a single N adatom on bare TaC(100) | r²SCAN+rVV10 | nearest-neighbor C distance at the lowest-energy site 1.32 Å | height above the topmost atom of the clean surface at the most stable adsorption site 1.18 Å | Bader charge at the most stable site -1.37 e | adatom spin moment magnitude (Hirshfeld) at the preferred adsorption site 0.00 μ_B
O/TiC(100) (single adatom, bare surface) | r²SCAN+rVV10 | nearest-neighbor C distance at the lowest-energy site 1.36 Å | height above the topmost atom of the clean surface at the most stable adsorption site 1.15 Å | Bader charge at the most stable site -1.15 e | adatom spin moment magnitude (Hirshfeld) at the preferred adsorption site 0.00 μ_B
lone Ti adatom on biaxially stretched graphene (3% tensile strain) | r²SCAN+rVV10 | nearest-neighbor C distance at the lowest-energy site 2.33 Å | height above the topmost atom of the clean surface at the most stable adsorption site 1.79 Å | Bader charge at the most stable site 1.01 e | adatom spin moment magnitude (Hirshfeld) at the preferred adsorption site 2.40 μ_B